Formula, Space group, Case, Method, Remark, Result
"Si(100)-(2×1), with one OH and one H on each dimer, and every OH on the same side of the row", -, "N atom (in C11H24N3Zr; bonded to H, 2 C and Zr) of reacted ZrCp(NMe2)3 (turned into C11H24N3Zr (with H from the slab, on O)), coverage 0.85 per nm²", PBEsol ΔSCF on r2SCAN+rVV10 geometries, "not checked against measurements; the surface is metastable, as it has a lower form; other products may be lower", ΔE_B(N 1s) referenced to the mean of 3 N atoms bonded to 2 C and Zr in gas-phase CpZr(NMe2)3 1.72 eV
sapphire (Al2O3), -, "hafnium-oxygen pair (Hf_Al–O_i), charge +2, spin 1/2, about C1 symmetry, nucleus: O with 1 O at 1.35 Å and 3 Al at 1.90 to 2.14 Å, 1.35 Å from the atom with the most spin", HSE06, -, ¹⁷O hyperfine coupling (A_xx + A_yy + A_zz)/3 -14.0 MHz; ¹⁷O anisotropic hfi parameter (A∥ − a)/2 -29.2 MHz; oxygen-17 quadrupole coupling constant (QCC) -16.4 MHz; EFG asymmetry parameter η 0.40; spin density integrated over the atom's Voronoi cell 0.137 electrons; net s-electron spin within the atom's projector augmented-wave sphere 0.002 electrons
amorphous Si3N4 surface terminated with 4.3 NH2 and 4.3 NH groups per nm², -, "band of the symmetric N-C stretch of CH3 bonded to N (mixed with the rock of CH3 bonded to N; the higher in wavenumber of 2 such; 2 modes per cell) at the reacting site after the step N-H* + Hf(NMe2)4 → N-Hf(NMe2)3* + HNMe2, simulation cell of 1.2 nm²", rev-vdW-DF2, "one small patch, and a learned potential made the glass; the product may have lower forms", mean length of the bonds involved in the stretch 1.453 Å
freestanding (-111)-oriented monoclinic HfO2 (P21/c) thin film with a thickness of 6 cation layers, -, "with 2 H2O taken up on each face, doped with 1 Al for Hf and 1 interstitial H per 44 Å² cell, dopants in the middle layers", r2SCAN+rVV10, not checked against measurements; sensitive to the arrangement of H; the k-mesh can miss a band edge, "ionization energy of the surface with the higher vacuum level 6.52 eV; ionisation potential referenced to the lower of the two faces' vacuum levels 6.29 eV; higher-vacuum-level-side electron affinity 1.98 eV; electron affinity (E_vac − E_C), lower-E_vac surface 1.75 eV; calculated bandgap (counting any surface states) 4.54 eV"
hydrogen interstitial defect in amorphous In-Ga-Zn oxide of metal composition In:Ga:Zn = 2:1:2, -, "model 1 (161 atoms/cell), Fermi level at E_C, reservoir ½H2", HISS, a learned potential made the glass; not checked against measurements, "ΔE_f of the most stable configuration among the sites, q = +1 -0.82 eV; formation energy at the energetically preferred site for a hydroxyl beside a pair of trapped electrons, net charge -1 0.20 eV"
one Si atom on free-standing monolayer 1H-WS2 with a double S vacancy spanning both faces at minimum separation, -, -, transition-state theory on RPBE-D3(0) on r2SCAN+rVV10 geometries, "not checked against measurements; bonds of the sheet break open; rough, by a factor of ten or more; no tunnelling", log10 of the rate constant in s⁻¹ for crossing the barrier through the sheet from the landing site at 25 °C -36.5; log10 of the rate constant in s⁻¹ for crossing the barrier through the sheet from the landing site at 400 °C -9.0
pristine rhodium (111) substrate, -, "O atom (bonded to H and Si, and to Rh of the surface) of intact adsorbed SiMe3(OH), surface coverage 1.01 nm⁻²", RPBE ΔSCF on r2SCAN+rVV10 geometries, not checked against measurements, "core-level O 1s binding-energy shift (relative to O bonded to H and Si in gaseous SiMe3(OH), after adding the adsorbate-free surface's work function) -0.83 eV"
reaction Ru(MeCp)2* → Ru(cyclo[C(CH2)CHCHCHCH])(MeCp)* + H* on Ru(0001), -, -, harmonic transition-state theory on optB88-vdW//rev-vdW-DF2, "the same calculation in rev-vdW-DF2 missed its lab check on barriers; an adsorbate's ring lies on the surface, and has nearly left its metal", "log₁₀(k_−1/s⁻¹), reverse step, per site with θ = 1 for each reacting adsorbate, T = 300 °C -6.8"
elementary step hfac* + N2H4* → H(hfac)* + NH2NH* over Ir(100), -, "Hhfac: hexafluoroacetylacetone (enol), hfac: hexafluoroacetylacetonate", optB88-vdW//rev-vdW-DF2, not checked against measurements, Δ_rE for separately adsorbed species -0.23 eV
"rearranged form of amorphous HfO2 with F, then modified (added HF: 5.0 per nm²)", -, "recoil ejection of H from the surface, 6.498 eV H recoil perpendicular to and away from the surface, site 2.36 Å below the outermost atom, 1 H–F surface bond, cell area 1.19 nm², 0 K, one run", r2SCAN molecular dynamics, a learned potential made the glass, maximum restoring force F_max on H 4.80 eV/Å; hydrogen height increase Δh at peak force 0.98 Å; exit angle relative to the surface normal as the hydrogen breaks free 38 deg; in-plane kinetic energy of H on leaving the surface 0.09 eV; kinetic energy E_k of the slab as the hydrogen atom comes free of the surface 0.69 eV; maximum substrate atom displacement at the moment of H escape 0.25 Å
cubic RuSi, Pm-3m, molybdenum on the ruthenium site (Mo_Ru), optB86b-vdW on r2SCAN geometries, not checked against measurements; may not be converged with the cell's size, solution energy of Mo relative to bulk Mo and bulk Ru 0.64 eV
tetragonal P42/nmc phase of Hf0.5Zr0.5O2 with 1.56% of the O sublattice left vacant without charge compensation, -, "in-plane lattice fixed to the polar phase's (111) plane at +2% biaxial strain, most stable orientation of this phase, one Hf16Zr16O63 special quasirandom structure", PBEsol, "not checked against measurements; the tetragonal cell is distorted, and is tetragonal only on average", calculated bandgap (counting any defect levels) 1.24 eV
rhombohedral BaTiO3, R3m, "ruthenium on the barium site (Ru_Ba), using elemental reference phases for the atomic chemical potentials", r2SCAN with HSE06 band edges, not checked against measurements, midgap formation energy 7.41 eV; most stable charge state with the Fermi level at midgap 2 e
"reconstructed α-cristobalite SiO2(101) with NH2, after adsorbing 0.6 HCl per nm²", -, "removal of one surface atom as H2O(g), cell area 1.63 nm²", RPBE//r2SCAN+rVV10, "not checked against measurements; an upper bound; the surface is metastable, as it has a lower form", "energy of removal at the most favourable site found, using surface ligands where any are needed 3.88 eV"
"Si0.5Ge0.5(100) (2×1), H-capped on every dimer atom, with 0.8 nm⁻² of extra O added", -, "recoil ejection of SiHO from the surface, kick along the outward normal to the group SiHO as a whole with ligands that it shared with its neighbours, which has 1 Si-Si, 1 Si-Ge and 1 O-Si bonds to the surface and whose Si lies 1.38 Å below the highest atom, 1.22 nm² cell at 0 K, one trajectory after a recoil of 10.59 eV", r2SCAN molecular dynamics, -, F_restoring on SiHO at t = 90.25 fs 0.89 eV/Å; F_restoring on SiHO at t = 112.59 fs 0.45 eV/Å; F_restoring on SiHO at t = 136.32 fs 0.24 eV/Å
(-111)-oriented monoclinic ZrO2 after surface hydroxylation (4.5 × 10¹⁴ OH/cm² in bridging sites), -, "C atom (bonded to 2 C and S) of intact adsorbed PhSH, surface coverage 0.75 nm⁻²", r2SCAN ΔSCF on r2SCAN+rVV10 geometries, "its lab check passed, but had no case like this; at best metastable, as a reacted form is lower", "C 1s core-level binding energy (CLBE, from the surface's pre-adsorption vacuum level, aligned to one measured peak) 290.51 eV"
"GaN(10-10) fully covered by NH2 on the top Ga sites and H on the top N sites, one per site", -, "reaction NH2* + N2H4 → NHNH2* + NH3 (surface group's replacement), surface supercell of 0.99 nm²", transition-state theory on rev-vdW-DF2//r2SCAN+rVV10, not checked against measurements; a lower path may exist, log10 of the rate constant in s⁻¹ from the adsorbed state at 300 °C -2.7; log10 of the rate constant in s⁻¹ from the adsorbed state at 400 °C -0.4
second intermediate in the aqueous cleavage of the Ge-Ge bond of Ge(GeH3)(OH)2-GeH3 (a cluster model of germanium) by OH⁻, -, "2 further explicit waters, etchant at 1 mol/L, associative path; at this point: with the bond broken and a new group on the center", B3LYP-D4/C-PCM, -, Ge–Ge distance to the leaving group 4.116 Å
interstitial H near the interface of SiO2 on relaxed Si0.25Ge0.75(001), -, "0.6 Å deep in Si0.25Ge0.75 from interface 2, bonded to 2 Si in the +1 charge state and to 1 Si in the -1 state", TASK, one site in one model; its rebonding leaves an atom further out short of a bond; the same calculation in HSE06 missed its lab check, defect effective U parameter centered on charge state 0 -0.55 eV
the gas-phase dissociative ionization e⁻ + Sn(OH)(iPr-amd) → Sn(iPr-amd) + OH⁺ + 2 e⁻, -, "iPr-amd: N,N'-diisopropylacetamidinato", PBE0-D3(BJ)//ωB97X-D3(BJ), not checked against measurements, thermochemical threshold at 0 K 16.73 eV
third transition state in the aqueous oxidation of the Si-Si bond of SiF3-SiH2SiH3 (a cluster model of silicon) by H2O2, -, "3 further explicit waters, etchant at 1 mol/L, multistep oxidation; at this point: Si-O forms, Si-Si breaks, O-O breaks and H transfer", B3LYP-D4/C-PCM, -, Si–Si distance to the leaving group 2.438 Å; magnitude of the imaginary wavenumber 340 cm^-1
Mo(CH2CHCHCH2)3 adsorbed on Mo(110) precovered with 9.1 CO per nm², -, 1.75 nm² cell, r2SCAN+rVV10//rev-vdW-DF2, "the same calculation in rev-vdW-DF2 missed its lab check on clean surfaces; the program warned about an electronic state; includes a transfer of charge that depends on the cell, and is probably overstated", adsorption energy ΔE_ads (exothermic negative) -1.25 eV
Br-doped 2H-MoSe2 (P63/mmc) with 2.08% of Se sites substituted (6.7×10²⁰ cm⁻³), -, "periodically doped bulk layered solid, neutral dopants, cell held at the pristine r2SCAN+rVV10 size and shape, no spin-orbit interaction", LAK on r2SCAN+rVV10 geometries, the same calculation in HSE06 missed its lab check; the sampled k-points may miss some valleys, optical effective mass for the same electron doping modelled by a uniform neutralising background instead of dopants 0.679 m0; unscreened plasma energy ħω_p of the undoped host at the same electron density in jellium 1.17 eV
cubic diamond (C), -, "nitrogen-silicon pair (N_C–Si_C), charge 0, spin 1/2, about Cs symmetry, nucleus: C with 4 C at 1.53 to 1.54 Å, 3.72 Å from the atom with the most spin, mean of 2 alike", r2SCAN on HSE06 geometries, in a test radical the isotropic part was over 25% off the all-electron value, A_iso(¹³C) 14.3 MHz; anisotropic ¹³C HFC A_aniso (A∥ = A_iso + 2A_aniso) 1.29 MHz
breakdown of CHCHCCC already adsorbed on Co/Si-terminated CoSi2(110) into C2H2* and CCC*, -, -, rev-vdW-DF2, not checked against measurements, Δ_rE for separately adsorbed species 1.10 eV
amorphous Ga-Zn-O with Ga:Zn = 1:1, -, "O atom (bonded to 1 Ga and 3 Zn; 2.87 Å from the defect) at an O vacancy holding one H (charge -1; as H on metal; the missing O was bonded to 2 Ga and 1 Zn; nearest metals Ga at 1.4 Å, Ga at 2.0 Å, Zn at 2.0 Å, Ga at 3.3 Å and Ga at 3.5 Å)", r2SCAN, such values missed their lab check; a learned potential made the glass; metals trap two of the electrons; includes a lasting rearrangement of the glass, oxygen-17 quadrupolar coupling C_Q -3.67 MHz; EFG asymmetry parameter η 0.30
protolytic elimination of HCl from BCl2OH + H2O to form BCl(OH)2 in the gas phase, -, -, ωB97X-D3(BJ), -, distance between the B and Cl atoms of the reacting bond in the first reactant 1.75 Å; Mayer bond order of the reacting B-Cl bond in the first reactant 1.28; Hirshfeld partial charge on the B atom of the first reactant 0.22 e; length of the reacting H–O bond in the second reactant 0.96 Å; Mayer bond index for the H-O bond that reacts in the second reactant 1.00
clean (10-10) facet of AlN, -, "ordered monolayer of the thiol C7H8S (R-SH → RS* + H*, R = benzyl, H* on a surface anion), packing density 3.24 molecules/nm², 1 per supercell", BEEF-vdW on rev-vdW-DF2 geometries, not checked against measurements, "per-molecule reaction energy ΔE_r (from the uncoated surface and gaseous reactant, ΔE_r < 0 favorable) -3.14 eV"
parallel-stacked bilayer MgBr2 in the AbC BcA configuration, -, "stacking notation starts at the bottom, capitals mark anions", rev-vdW-DF2, not checked against measurements, interlayer shear frequency ω_S in the rigid-layer model 13.9 cm^-1; interlayer breathing frequency ω_LB in the rigid-layer model 31.2 cm^-1
2H-MoS2, P63/mmc, "oxygen-selenium pair (O_S–Se_S), 2H polytype, at the measured lattice, charge 0, atom: O with 3 Mo at 2.06 to 2.07 Å, part of the defect", r2SCAN ΔSCF, such values missed their lab check, "O 1s core-level shift with respect to O_S in the 0 charge state 0.01 eV; O 1s BE shift due to initial-state effects, relative to the O-on-S defect at q = 0 0.00 eV; final-state screening term in ΔE_B(O 1s) relative to O_S(q = 0) 0.01 eV"
4H-SiC, -, "pair made of vanadium on the silicon site and fluorine at an interstitial site, 4H polytype, charge +1, spin 1/2, on the quasi-cubic site of Si, about C1 symmetry, nucleus: V with 1 F at 1.85 Å, 4 C at 1.91 to 2.14 Å and 3 Si at 2.52 to 2.57 Å, part of the defect and with the most spin", HSE06, -, spin density integrated over the atom's Voronoi cell 0.960 electrons; net s-electron spin within the atom's projector augmented-wave sphere 0.007 electrons; net p-electron spin within the atom's projector augmented-wave sphere 0.001 electrons; d contribution to the site's PAW-sphere spin magnetisation 0.948 electrons
amorphous InGaZnO_x (In/Ga/Zn molar ratio 2/1/3), -, "O atom (bonded to 2 Ga and 2 Zn; 2.49 Å from the defect) at an O vacancy holding one H (charge +1; as H on metal; the missing O was bonded to 1 In, 1 Ga and 2 Zn; nearest metals Zn at 1.8 Å, Zn at 1.9 Å, In at 2.2 Å, Ga at 2.3 Å and Zn at 3.4 Å)", r2SCAN, such values missed their lab check; a learned potential made the glass, oxygen-17 quadrupolar coupling C_Q 3.87 MHz; EFG asymmetry parameter η 0.81